First-principles data

When a neutral H interstitial in AlB2-type YB2 (P6/mmm) (24-atom cell) is calculated with r²SCAN+rVV10, the N(E) within ~0.4 eV of EF is 0.261 states/eV per atom.
We ran DFT (PBEsol) on a (11-20) slab of Mg2Sn2As3 (R3m, rhombohedral) (8.1 Å film) and found that its VBM depth below vacuum is 4.5 eV.